DFT results

AlIn₂Hf₉ [P4/mmm], V_In⁰, 24-atom cell; DFT (PBEsol); DOS within ~0.4 eV of E_F 0.875 states/eV per atom
Ga₅Fe [I4/mcm]; r2SCAN meta-GGA; a-axis lattice constant 6.331 angstrom; cell parameter along the c axis 9.557 angstrom
LaSeS [Cm]; r2SCAN meta-GGA; V/N 28.2 Å³ per atom
PtCo₃Rh(11-20) surface [R3m], 6.5 Å film; DFT (PBEsol); γ_surf 2.47 J m-2
La3Au2Si4 [C2/m], (001) surface, 8.3 Å film; DFT-LDA; work function Φ 4.11 eV
AuIr₃Y₄ [P4/mmm]; r2SCAN meta-GGA; DOS within ~0.4 eV of E_F 0.434 states/eV per atom
InCu₁₀La [Pmmm], V_Cu⁰ (site 3 of 5), 24-atom cell; HSE06 hybrid DFT; DOS within ~0.4 eV of E_F 0.323 states/eV per atom
HfZrV2S8 [C2/m]; PBEsol+DMFT; largest persistent d-electron local moment in the paramagnet 0.874 Bohr magnetons; maximum short-time (τ = 0) d-shell moment 1.891 Bohr magnetons; quasiparticle mass enhancement 1.708